orthorhombic Pd6CoAl2 (Fmmm, No. 69), ε_biax = +2% in the (001) plane; PET-OMat-S (machine-learned potential); volume: 15 Å³/atom
orthorhombic TaMnIrNi (Pmmm, No. 47); DFT-r2SCAN (remark: doubtful); elastic Debye temperature: 364.1 K